Computed values

Task: estimate the r2SCAN result for SmB₃O₆ (C2/c) (at 300 K).
Answer: phonon frequency below which 50% of the heat is carried 90 cm-1 and phonon frequency below which 90% of the heat is carried 637 cm-1

Task: estimate the r2SCAN result for PdCuF₄ (P2₁/c) (remark: without LO-TO splitting).
Answer: highest phonon wavenumber at q = 0 (without LO–TO splitting) 554 cm-1

Task: estimate the r2SCAN with spin–orbit coupling result for Ag₂BaGeTe₃S (P1) (remark: The undoped crystal's own electrons and holes change the coefficient by 10 μV/K or more up to 10¹⁹ per cm³ at 600 K and up to 10¹⁹ at 900 K, and the second set's often at heavier doping and lower temperature too. Those values, of which some even have their sign reversed, hang on the gap, and on giving electrons and holes the same relaxation time. r2SCAN usually makes a gap too narrow. HSE06 gives these bands a gap of 0.65 eV).
Answer: intrinsic carrier concentration at 300 K 7.1e+16 cm⁻³, intrinsic carrier concentration at 600 K 2.4e+18 cm⁻³ and intrinsic carrier concentration at 900 K 1e+19 cm⁻³

Q: What does r2SCAN+U give for BaNi(SO4)2 (C2/m)?
A: The E_form is -2.02 eV per atom.

Q: What does r2SCAN give for LaKSiS₄ (P2₁)?
A: The refractive index for light polarized at θ = 3° from z and φ = 0° from x is 1.940, the nb is 2.148 and the refractive index for light polarized at θ = 87° from z and φ = 180° from x is 2.190.

Task: estimate the r2SCAN result for LaCu2Si2 (I4/mmm) (remark: without LO-TO splitting).
Answer: highest phonon wavenumber at q = 0 (without LO–TO splitting) 369 cm-1

Task: estimate the r2SCAN and r2SCAN+rVV10 result for Sr4SbAsO (I4mm).
Answer: maximum polar LO phonon wavenumber 369 cm-1

Task: estimate the r2SCAN and r2SCAN+rVV10 result for Ge₄SiS₆ (Cc).
Answer: refractive index for light polarized at θ = 82° from z and φ = 180° from x 2.623, nb 2.743 and refractive index for light polarized at θ = 8° from z and φ = 0° from x 2.811

Task: estimate the r2SCAN and HSE06 result for SnEuF₇ (P2₁).
Answer: piezoelectric stress coefficient e33 maximized over crystal orientation 0.33 C/m²

Q: What does r2SCAN give for Y6Mg23Ga (Fm-3m)?
A: The electrical resistivity at 300 K is 50.0 μΩ-cm.

Task: estimate the r2SCAN result for tetragonal Ni₂BaP₄ (remark: without LO-TO splitting).
Answer: highest phonon wavenumber at q = 0 (without LO–TO splitting) 455 cm-1

Q: What does r2SCAN give for ZrMnSi (Pnma)?
A: The Si a-axis RMS displacement at 298 K is 0.066 Å, the RMS atomic displacement (Si, b axis, 298 K) is 0.062 Å and the 298 K rms displacement ⟨u_c²⟩^(1/2) of silicon atoms is 0.072 Å.